First-principles data

We ran DFT-r2SCAN on scandium palladium germanide (ScPdGe) (#62) and found that its electrons per atom (filled shells, Ge 4p) is 3.2 and its band centre from the Fermi level (filled shells, Ge 4p) is -3.02 eV. We ran r2SCAN+rVV10 on yttrium bismuth telluride (Y4Bi3Te) (#139) and found that its shear modulus is 38.4 GPa, its Young's modulus is 95.8 GPa, its Poisson ratio is 0.25, its density is 7.53 g/cm³, its hydrostatic bulk modulus is 62.6 GPa and its universal anisotropy index is 1.3.